Calculated properties

crystal & space group & method & shear modulus G [GPa] & E-modulus [GPa] \\
\hline
V2Cr2C3 & C2/m & r2SCAN meta-GGA & 137 & 334 \\
YO (yttrium monoxide) & R-3m & r2SCAN+rVV10 & 52 & 136 \\
Hf2AlN MAX phase & - & r2SCAN+rVV10 & 122 & 295 \\
Mg3MnTe4 & P-3m1 & r2SCAN meta-GGA & 24 & 61 \\
LaBiCrO6 & Cc & r2SCAN+U & 48 & 129 \\
Pm2Se3 & Pnma & r2SCAN meta-GGA & 35 & 91 \\
SrCaNi(PO4)2 & P-1 & r2SCAN+U & 42 & 109 \\
BiSc4Te3 & P63/mmc & r2SCAN meta-GGA & 38 & 96 \\